* monoclinic Ti3Sc2Sb2S12 [C2/m, No. 12]: HSE06+D3 net magnetization 0.0 μB/atom
* orthorhombic MnVC [Pmn2_1, No. 31]: r2SCAN meta-GGA net magnetization 0.0 μB/atom
* tetragonal MoZrO5 [I4/mmm, No. 139]: r2SCAN+rVV10 net magnetization 0.0 μB/atom
* rhombohedral WInN3 [R-3m, No. 166]: r2SCAN meta-GGA net magnetization 0.0 μB/atom
* trigonal VTaSbTe6 [P-31c, No. 163]: r2SCAN+rVV10 net magnetization 0.0 μB/atom
* Bi3O2S2F [I4mm]: r2SCAN+rVV10 net magnetization 0.0 μB/atom
* monoclinic AlYSr2O5 [P2_1/c, No. 14]: r2SCAN+rVV10 net magnetization 0.0 μB/atom
* SbCl4F [I4/m]: optB86b-vdW net magnetization 0.0 μB/atom
* monoclinic PNO5 [Cc, No. 9]: HSE06+D3 net magnetization 0.0 μB/atom
* Cu3NbTe4 [P3m1]: r2SCAN+rVV10 net magnetization 0.0 μB/atom
* monoclinic RuCu2S3 [Cc, No. 9]: r2SCAN+rVV10 net magnetization 0.0 μB/atom
* Cr2NbO6 [Fdd2]: r2SCAN+U net magnetization 0.6 μB/atom